lithium metatitanate (space group C2/c, #15) / r²SCAN+U, harmonic / lowest optical phonon frequency at Γ from r2SCAN+U (negative if imaginary): 102 cm-1 / r2SCAN+U wavenumber of the highest optical mode at Γ excluding the non-analytical term: 722 cm-1 / lowest phonon frequency at cell-doubling wave vectors (r2SCAN+U, negative if imaginary): 66 cm-1 / frequency of the most unstable phonon mode from r²SCAN+U (negative, or 0 if all modes are stable): 0 cm-1 / maximum phonon frequency (r2SCAN+U): 807 cm-1 / mean phonon wavenumber at the r²SCAN+U level: 394 cm-1